Calculated properties

Ba4RbO4 (No. 87) | a learned potential, at 300 K with vibrations, on a structure that the potential relaxed and DFT didn't | MLIP atomic volume at 300 K with phonon contributions: 24.89 Å³ per atom